Calculations on Hf3N (No. 182) with r2SCAN+rVV10 yield a formation energy of -1.09 eV per atom.